{"compound": "amorphous HfO2 surface with an OH density of 6.7 nm⁻²", "system": "reaction O-[C3H9Si]* + GaMe3 → O-GaMe2* + [C3H9Si]Me (GaMe3 = trimethylgallium) at a full inhibitor layer of (dimethylamino)trimethylsilane (bound by SiMe3(NMe2) + H* → SiC3H9* + C2H7N; 2.5 per nm²), less one molecule per cell,, cell footprint 1.19 nm², gas pressure set to 10 Pa", "method": "transition-state theory on ωB97M-V//r²SCAN+rVV10", "remark": "not checked against measurements; one patch of a glass that a learned potential made; with estimated vibrations", "log10 of the net rate per site in s⁻¹, ignoring competing reactions (150 °C)": -18.0, "log10 of the net rate per site in s⁻¹, ignoring competing reactions (250 °C)": -15.0, "log10 of the net rate per site in s⁻¹, ignoring competing reactions (350 °C)": -13.0}
{"compound": "bare (100) face of TiN", "system": "reaction [C4H10O3P]* + Mo(CO)6 → [C4H10O3P]Mo(CO)5* + CO at a full inhibitor layer of butylphosphonic acid (bound by BuPO3H2 → PC4H10O3* + ½ H2; 5.6 per nm²), less one molecule per cell,, cell footprint 1.78 nm², gas pressure set to 10 Pa", "method": "transition-state theory on optB88-vdW//r²SCAN+rVV10", "remark": "not checked against measurements; from a constrained structure, not a true saddle; its electronic state is in doubt; the final products' energy is unknown; with estimated vibrations", "log10 of the net rate per site in s⁻¹, ignoring competing reactions (150 °C)": -40.1, "log10 of the net rate per site in s⁻¹, ignoring competing reactions (250 °C)": -32.8, "log10 of the net rate per site in s⁻¹, ignoring competing reactions (350 °C)": -27.8}
{"compound": "bare Ru(0001)", "system": "reaction NiCp2 → Ni(C5H5)* + C5H5* (NiCp2 = bis(cyclopentadienyl)nickel) at a full inhibitor layer of aniline (bound by aniline → C6H6N* + ½ H2; 1.9 per nm²), less one molecule per cell,, 1.57 nm² cell, gas at 10 Pa", "method": "transition-state theory on rev-vdW-DF2//r²SCAN+rVV10", "remark": "not checked against measurements; a higher saddle may lie on the way; from a constrained structure, not a true saddle; with estimated vibrations", "log10 of the net rate per site in s⁻¹, ignoring competing reactions (150 °C)": 4.3, "log10 of the net rate per site in s⁻¹, ignoring competing reactions (250 °C)": 4.2, "log10 of the net rate per site in s⁻¹, ignoring competing reactions (350 °C)": 4.2}
{"compound": "bare Cu(111) slab", "system": "reaction Ru(tmm)(CO)3 → Ru(CO)3* + tmm* (Ru(tmm)(CO)3 = tricarbonyl(trimethylenemethane)ruthenium) at a full inhibitor layer of octylphosphonic acid (bound by OctPO3H2 → PC8H18O3* + ½ H2; 5.4 per nm²), cell footprint 1.48 nm², gas pressure set to 10 Pa", "method": "transition-state theory on r²SCAN+rVV10", "remark": "not checked against measurements; a structure isn't fully relaxed; a surface atom is drawn up, over an unknown barrier; from a constrained structure, not a true saddle; its electronic state is in doubt; the final products' energy is unknown; the inhibitors move aside, over an unknown barrier; with estimated vibrations", "log10 of the net rate per site in s⁻¹, ignoring competing reactions (150 °C)": -52.9, "log10 of the net rate per site in s⁻¹, ignoring competing reactions (250 °C)": -42.9, "log10 of the net rate per site in s⁻¹, ignoring competing reactions (350 °C)": -36.0}
{"compound": "bare W(110) slab", "system": "reaction Hf(NMe2)4 → C8H23HfN4* + H* (by C-H scission; Hf(NMe2)4 = tetrakis(dimethylamido)hafnium) at a full inhibitor layer of FC6H4NH2 (bound by FC6H4NH2 → C6H5NF* + ½ H2; 2.7 per nm²), cell footprint 1.48 nm², gas pressure set to 10 Pa", "method": "transition-state theory on optB88-vdW//r²SCAN+rVV10", "remark": "not checked against measurements; a product has no bond to the surface, and might desorb; other bonds change too; with estimated vibrations", "log10 of the net rate per site in s⁻¹, ignoring competing reactions (150 °C)": 4.1, "log10 of the net rate per site in s⁻¹, ignoring competing reactions (250 °C)": 4.1, "log10 of the net rate per site in s⁻¹, ignoring competing reactions (350 °C)": 4.0}
{"compound": "amorphous SiO2 surface with an OH density of 4.1 nm⁻²", "system": "reaction O-H* + Hf(NMe2)4 → O-Hf(NMe2)3* + HNMe2 (Hf(NMe2)4 = tetrakis(dimethylamido)hafnium) at a full inhibitor layer of octylphosphonic acid (bound by OctPO3H2 + OH* → PC8H18O3* + H2O; 4.1 per nm²), less one molecule per cell,, cell footprint 1.45 nm², gas pressure set to 10 Pa", "method": "transition-state theory on optB88-vdW//r²SCAN+rVV10", "remark": "not checked against measurements; an unconfirmed saddle; one patch of a glass that a learned potential made; the reference layer relaxed to a lower form; the separated products may be too high; the slab has a lower form; with estimated vibrations", "log10 of the net rate per site in s⁻¹, ignoring competing reactions (150 °C)": -5.7, "log10 of the net rate per site in s⁻¹, ignoring competing reactions (250 °C)": -5.2, "log10 of the net rate per site in s⁻¹, ignoring competing reactions (350 °C)": -4.8}